First-principles data

LAK on r2SCAN geometries run on amorphous InGaZnO4 of low density (5.53 g/cm³), Zn atom (bonded to 5 O at 1.91 to 2.43 Å), defect-free, quenched sample 7 (remark: such values missed their lab check; a learned potential made the glass; the sign means little, as η is near 1) finished: nuclear quadrupole coupling constant C_Q of ⁶⁷Zn = -27.1 MHz